Calculated properties

r2SCAN run on BiAsS₃ (1 0 0) surface (Pna2₁), another cut finished: surface energy per unit area = 0.33 J m⁻²
RPBE run on Zr₄AlN₂ (1 3 0) surface (Cmcm) finished: adsorption energy of atomic oxygen at the GGA-RPBE level = -2.648 eV
r2SCAN run on Sr₂FeIrO₆ (P1̄) finished: decomposition energy per O₂ released = 3.21 eV per molecule, first-stage gravimetric O₂ release capacity = 6.2 %
r2SCAN run on LaIn4 (Cmmm), (131) surface finished: workfunction = 3.59 eV
r2SCAN run on RuS (F4̄3m) finished: mean atomic volume = 17.3 Å^3/atom
r2SCAN run on Pr₂NiIr (P2₁/m), point defect V(Ni) (q = 0), Ni-rich finished: defect formation energy = 0.46 eV
r²SCAN+rVV10 run on Ga₂TeS₂ (I4₁md) finished: theoretical density = 4.34 g/cm³, signed distance to the hull of all other phases (positive above) = -18 meV atom⁻¹, cohesive energy Ec = 3.63 eV/atom
r2SCAN run on RbPaO3 (Pm-3m) finished: theoretical density = 7.19 g/cm³, signed distance to the hull of all other phases (positive above) = -161 meV atom⁻¹, cohesive energy Ec = 6.49 eV/atom